First-principles data

## MgZn3S2Se2 [P3m1], +3% uniaxial strain along [1-100]
DFT-PBEsol results
mean transverse strain: -0.891 %

## CaGeMoO6 [P312]
PET-MAD-S 1.6 (machine-learned potential) results
elastic constant C44: 42.13 GPa
Poisson's ratio (Hill average): 0.312
longitudinal speed of sound in a polycrystal: 6.303 km/s
transverse speed of sound in a polycrystal: 3.297 km/s
elastic Debye temperature: 475.9 K

## CsKF2 [R-3m], on the lattice of CsAgF2
mBJ results
calculated smallest direct gap: 8.051 eV

## Al4Se3S [P3m1], on the lattice of Ga4Se3S
rev-vdW-DF2 results
mean electron mass: 0.55 m_e

## W2MoS6 [Cm], +1.2% biaxial strain in the (001) plane
CHGNet 0.3.0+D3(BJ) (machine-learned potential) results
energy relative to the unstrained cell: 1.413 meV/atom
mean in-plane stress, positive in tension: 1.090 GPa

## FeB-type TiSi [Pnma], -0.75% uniaxial strain along [001]
AM05 results
density of states within about 0.2 eV of the Fermi level: 0.288 states/eV per atom
energy relative to the unstrained cell: 0.740 meV/atom
uniaxial stress, positive in tension: -2.274 GPa

## GaIn3N4 [Pm], +1% biaxial strain in the (001) plane
GFN1-xTB (tight binding) results
volume: 16.3 Å³/atom

## CdZn3S2Te2 [P-4m2]
PBE+D3 results
remark: doubtful
hole mass (harmonic mean over directions): 0.232 m_e

## BaPbZr2O6 [Amm2], -1% biaxial strain in the (100) plane
DFT-PBEsol results
longest distance from O to its first shell of neighbours: 2.367 Å
strain normal to the (100) plane: 0.598 %

## HfZrO4 [P21/m], +1% biaxial strain in the (001) plane
DFT-PBE results
calculated smallest direct gap: 4.272 eV

## SnSi4C5 [R3m]
GFN1-xTB (tight binding) results
mean electron mass: 0.60 m_e

## HgBa2CuO4 [P4/mmm]
DFT-r2SCAN results
lowest optical phonon at the zone centre (negative if imaginary): 58.44 cm⁻¹